Simulation summary

* trigonal Zn6SSeTe4 (space group P3m1): MACE-MPA-0 (machine-learned potential) C44 17.43 GPa, Poisson's ratio (Voigt–Reuss–Hill average) 0.314, v_L (polycrystal) 3.791 km s⁻¹, polycrystalline transverse sound velocity 1.975 km s⁻¹, Debye temperature from elastic constants 218.6 K
* Sc2TiNbGe2 (space group P-4m2): PET-OMAD-S (machine-learned potential) C44 54.18 GPa, Poisson's ratio (Voigt–Reuss–Hill average) 0.311
* tetragonal RhPt5Al4 (space group P4/mmm): GGA-PBEsol C44 87.69 GPa, Poisson's ratio (Voigt–Reuss–Hill average) 0.378, v_L (polycrystal) 4.618 km s⁻¹, polycrystalline transverse sound velocity 2.044 km s⁻¹, Debye temperature from elastic constants 283.3 K
* trigonal Sc3As2Se (space group P-3m1), constrained to the Sc3As2S lattice: PET-MAD-S 1.6 (machine-learned potential) C44 76.36 GPa, Poisson's ratio (Voigt–Reuss–Hill average) 0.242, v_L (polycrystal) 5.878 km s⁻¹, polycrystalline transverse sound velocity 3.429 km s⁻¹, Debye temperature from elastic constants 420.1 K
* TiSiC2 (space group R3m), R3m order with 38% unlike pairs: PET-OMAD-S (machine-learned potential) C44 36.18 GPa, highest zone-center phonon frequency of the computed cell 817.4 cm^-1, configurational energy relative to the ordered R3m structure containing 25% unlike pairs 22.44 meV/atom, Poisson's ratio (Voigt–Reuss–Hill average) 0.326, v_L (polycrystal) 8.775 km s⁻¹, polycrystalline transverse sound velocity 4.455 km s⁻¹
* hexagonal SrAl2P2 (space group P6_3/mmc): DFT-LDA C44 41.40 GPa, Poisson's ratio (Voigt–Reuss–Hill average) 0.232, v_L (polycrystal) 6.466 km s⁻¹, polycrystalline transverse sound velocity 3.822 km s⁻¹, Debye temperature from elastic constants 450.3 K
* tetragonal MoTi4N5 (space group I4/mmm), constrained to the HfTi4N5 lattice: SevenNet-0 (machine-learned potential) C44 58.37 GPa, Poisson's ratio (Voigt–Reuss–Hill average) 0.323, v_L (polycrystal) 7.873 km s⁻¹, polycrystalline transverse sound velocity 4.024 km s⁻¹, Debye temperature from elastic constants 620.7 K
* rhombohedral SrBiFeSnO6 (space group R3): PET-OMat-S (machine-learned potential) (remark: not the ground state) C44 62.24 GPa, Poisson's ratio (Voigt–Reuss–Hill average) 0.287, v_L (polycrystal) 5.418 km s⁻¹, polycrystalline transverse sound velocity 2.959 km s⁻¹, Debye temperature from elastic constants 413.9 K
* cubic Cu3Si (space group Fm-3m), constrained to the Fe3Si lattice: HSE C44 100.3 GPa, Poisson's ratio (Voigt–Reuss–Hill average) 0.393
* PtAuAg2 (space group R-3m): PET-MAD-S 1.6 (machine-learned potential) C44 20.72 GPa, Poisson's ratio (Voigt–Reuss–Hill average) 0.376, v_L (polycrystal) 3.484 km s⁻¹, polycrystalline transverse sound velocity 1.554 km s⁻¹, Debye temperature from elastic constants 203.8 K
* cubic PdAgZnCd (space group F-43m): HSE C44 44.32 GPa, Poisson's ratio (Voigt–Reuss–Hill average) 0.418
* hexagonal Mg3Y3AgCuZn (space group P-6): PET-OMat-S (machine-learned potential) C44 33.42 GPa, Poisson's ratio (Voigt–Reuss–Hill average) 0.327, v_L (polycrystal) 4.222 km s⁻¹, polycrystalline transverse sound velocity 2.139 km s⁻¹, Debye temperature from elastic constants 252.5 K
* trigonal ordered Ga0.5Al0.5BP2 (space group P3m1): PET-MAD-S 1.6 (machine-learned potential) C44 63.78 GPa, Poisson's ratio (Voigt–Reuss–Hill average) 0.215, estimated Vickers hardness (empirical correlation) 11.62 GPa, v_L (polycrystal) 8.175 km s⁻¹, polycrystalline transverse sound velocity 4.924 km s⁻¹, Debye temperature from elastic constants 645.5 K
* tetragonal NbZrInAl (space group P4mm): PET-OMAD-S (machine-learned potential) C44 91.12 GPa, Poisson's ratio (Voigt–Reuss–Hill average) 0.339, v_L (polycrystal) 4.915 km s⁻¹, polycrystalline transverse sound velocity 2.425 km s⁻¹, Debye temperature from elastic constants 305.1 K
* cubic PtCo2 (space group Fd-3m): GGA-PBEsol C44 97.07 GPa, largest single-site spin moment (m_max) 1.773 μB, Poisson's ratio (Voigt–Reuss–Hill average) 0.349, v_L (polycrystal) 4.986 km s⁻¹, polycrystalline transverse sound velocity 2.399 km s⁻¹, Debye temperature from elastic constants 350.4 K
* Cr4Mg (space group I4/m), on the lattice of Cr4Al: PET-OMat-S (machine-learned potential) C44 51.68 GPa, Poisson's ratio (Voigt–Reuss–Hill average) 0.365, v_L (polycrystal) 6.770 km s⁻¹, polycrystalline transverse sound velocity 3.119 km s⁻¹, Debye temperature from elastic constants 456.6 K
* tetragonal ordered In0.2Al0.8Sb0.4As0.6 (space group I-4m2): SevenNet-0 (machine-learned potential) C44 26.17 GPa, Poisson's ratio (Voigt–Reuss–Hill average) 0.322, estimated Vickers hardness (empirical correlation) 3.254 GPa, v_L (polycrystal) 4.404 km s⁻¹, polycrystalline transverse sound velocity 2.257 km s⁻¹, Debye temperature from elastic constants 250.5 K
* NaMgYI6 (space group P312), on the lattice of NaMgBiI6: SevenNet-l3i5+D3(BJ) (machine-learned potential) C44 6.71 GPa, Poisson's ratio (Voigt–Reuss–Hill average) 0.328, v_L (polycrystal) 2.575 km s⁻¹, polycrystalline transverse sound velocity 1.302 km s⁻¹, Debye temperature from elastic constants 129.3 K
* tetragonal MgY2 (space group I4/mmm), constrained to the MgLa2 lattice: SevenNet-0 (machine-learned potential) (remark: doubtful: it relaxed to a cell whose proportions differ from the given one's by over 8%) C44 8.98 GPa, Poisson's ratio (Voigt–Reuss–Hill average) 0.394, v_L (polycrystal) 3.365 km s⁻¹, polycrystalline transverse sound velocity 1.407 km s⁻¹, Debye temperature from elastic constants 147.2 K
* trigonal ordered Hf0.5Zr1.5SiC3 (space group P3m1): PET-MAD-S 1.6 (machine-learned potential) C44 50.69 GPa, Poisson's ratio (Voigt–Reuss–Hill average) 0.317, v_L (polycrystal) 6.618 km s⁻¹, polycrystalline transverse sound velocity 3.424 km s⁻¹, Debye temperature from elastic constants 469.5 K
* trigonal Mn2GeI6 (space group P-31m): rev-vdW-DF2 C44 6.26 GPa, largest single-site spin moment (m_max) 4.322 μB, MAE per atom (> 0 for easy axis) 0.011 meV/atom, volumetric magnetocrystalline anisotropy K_mc (positive for easy axis, negative for easy plane) 0.050 MJ/m³, orbital magnetic moment of the most magnetic element 0.029 μB, Poisson's ratio (Voigt–Reuss–Hill average) 0.267
* tetragonal ErFeGa5 (space group P4/mmm): PET-OMat-S (machine-learned potential) C44 56.75 GPa, Poisson's ratio (Voigt–Reuss–Hill average) 0.240, v_L (polycrystal) 4.467 km s⁻¹, polycrystalline transverse sound velocity 2.612 km s⁻¹, Debye temperature from elastic constants 333.3 K
* tetragonal Hf3NbCu4 (space group P4/mmm): MACE-MPA-0 (machine-learned potential) C44 69.38 GPa, Poisson's ratio (Voigt–Reuss–Hill average) 0.374
* LiSr2RuO6 (space group I4/m): SevenNet-0 (machine-learned potential) C44 30.20 GPa, Poisson's ratio (Voigt–Reuss–Hill average) 0.350, v_L (polycrystal) 5.193 km s⁻¹, polycrystalline transverse sound velocity 2.493 km s⁻¹, Debye temperature from elastic constants 361.9 K